Simulation summary

Q: What does r2SCAN+rVV10 give for LaYSe₂ (space group No. 160)?
A: The computed band gap is 0.0 eV.

Q: What does r2SCAN give for Sr₄PdPt₂ (space group No. 8)?
A: The mean Bader basin volume (Sr) is 23.4 Å³, the mean Bader basin volume (Pd) is 40.1 Å³ and the mean Bader basin volume (Pt) is 39.4 Å³.